crystal	functional	remark	log10 of the backward rate constant in s⁻¹ (300 °C, per site at unit coverages)	log10 of the reaction probability per collision from the gas (300 °C)
the reaction Ti(N(CH3)2)4* → Ti(CH3NCH2)(N(CH3)2)3* + H* on Al-terminated γ-TiAl(110)	harmonic transition-state theory on RPBE//rev-vdW-DF2	DFT didn't follow the whole path	5.4	-25.7